We ran DFT-PBE on rock-salt gallium phosphide (space group Fm-3m) (remark: doubtful: it includes the strain energy of another functional's geometry) and found that its energy relative to zinc blende is 369.6 meV atom⁻¹.

We ran revPBE+D3(BJ) on aluminum nitride (space group P-6m2) and found that its energy relative to zinc blende is 723.3 meV atom⁻¹.

We ran PET-MAD-S 1.6 (machine-learned potential) on AlSb (space group Cmcm) and found that its energy relative to zinc blende is 272.6 meV atom⁻¹.

When 4H-silicon carbide (initially P63mc, polymorph 1) is calculated with DFT-PBE (remark: doubtful: it includes the strain energy of another functional's geometry), the energy relative to zinc blende is 0.08 meV atom⁻¹.

We ran PET-OMat-S+D3(BJ) (machine-learned potential) on zinc selenide (space group P6_3/mmc) and found that its energy relative to zinc blende is 255.1 meV atom⁻¹.